Formula & Space group & System & Theory & Remark & Result \\
\hline
orthorhombic Ca$_3$AlP$_3$ & Pnma, No. 62 & - & DFT (r2SCAN) & - & formation energy -1.3 eV per atom \\
trigonal Hf$_5$Zr$_3$As$_2$N$_8$Te$_2$ & P3m1, No. 156 & - & DFT (r2SCAN) & - & shear modulus 63 GPa; Young's modulus 164 GPa \\
rhombohedral GdRh$_3$ & R-3m, No. 166 & (11-20) face & DFT (r2SCAN) & - & surface energy 1.9 J/m² \\
orthorhombic dicesium chromate & Pnma, No. 62 & (001) face, spin-restricted & r2SCAN+U & - & ionization potential 5.4 eV \\
trigonal AlTaN$_2$ & P3m1, No. 156 & - & DFT (r2SCAN) & the magnetic order is undecided & net magnetic moment 0.0 μB per atom \\
monoclinic lanthanum monosilicate & - & - & hybrid DFT (HSE06) & - & calculated least direct gap 6.30 eV \\
tetragonal BiMgTaO$_6$ & P4$_2$nm, No. 102 & - & G0W0@r2SCAN & - & calculated band gap by G0W0 2.94 eV \\
triclinic LiGdMg$_6$Ga$_8$Al$_8$O$_{32}$ & P1, No. 1 & - & DFT (r2SCAN) & the magnetic order is undecided & net magnetic moment 0.1 μB per atom \\
tetragonal Ga$_3$CrO$_6$ & P-4m2, No. 115 & - & r2SCAN+U & - & net magnetic moment 0.0 μB per atom \\
triclinic Cu$_2$TaO$_4$ & P-1, No. 2 & - & r2SCAN+U+rVV10 & - & volume 11 Å³ per atom \\
Sc2VO4 & P-1 & - & DFT (r2SCAN) & - & density 4.32 g/cm³; energy above competing phases 62 meV/atom; cohesive energy 6.78 eV/atom \\
orthorhombic Co$_3$B$_4$ & Immm, No. 71 & - & DFT (r2SCAN) & - & formation energy -0.1 eV per atom \\
orthorhombic Ba$_5$Ta$_6$O$_{18}$ & Pmmm, No. 47 & - & DFT (r2SCAN) & - & formation energy -3.2 eV per atom \\
Rb2Pt2CuAg & C2/m & - & DFT (r2SCAN) & - & calculated band gap 0.5 eV \\
BiPtSe & P213 & - & DFT (r2SCAN) & - & density 11.66 g/cm³; energy above competing phases -22 meV/atom; cohesive energy 3.89 eV/atom; states at Fermi level 0.47 per eV per atom \\
monoclinic As$_2$TeSe$_2$ & C2/m, No. 12 & (100) face & the study of adsorption in HSE06+D4 (starting from r2SCAN+rVV10's structures) & - & adsorption energy of CO by HSE06+D4 -0.19 eV \\
orthorhombic Ac$_3$O$_3$(BO$_3$) & Cmc2$_1$, No. 36 & (010) face & DFT (r2SCAN) & - & surface energy 0.7 J/m² \\
trigonal Ti$_6$O$_2$N & P-31m, No. 162 & (11-22) face & DFT (r2SCAN) & - & surface energy 2.2 J/m² \\
tetragonal Ti$_4$Al$_2$Bi & P4/nmm, No. 129 & (001) face & DFT (r2SCAN) & - & surface energy 0.6 J/m² \\
triclinic Na$_2$Ba$_4$O$_5$ & P-1, No. 2 & - & r2SCAN+rVV10 & - & volume 19 Å³ per atom \\
orthorhombic ScIrAl$_2$ & Cmcm, No. 63 & - & DFT (r2SCAN) & - & density 7.03 g/cm³; energy above competing phases 75 meV/atom; cohesive energy 5.49 eV/atom; states at Fermi level 0.56 per eV per atom \\
trigonal InAlTeO$_6$ & P-31c, No. 163 & - & DFT (r2SCAN) & - & electronic permittivity by r2SCAN 3.74 \\
schiavinatoite (NbBO$_4$) & - & - & hybrid DFT (HSE06) & - & net magnetic moment 0.0 μB per atom \\
hexagonal Sc$_4$SiN$_3$ & P6$_3$/mmc, No. 194 & - & DFT (r2SCAN) & - & density 3.93 g/cm³; energy above competing phases 70 meV/atom; cohesive energy 6.18 eV/atom; states at Fermi level 0.14 per eV per atom \\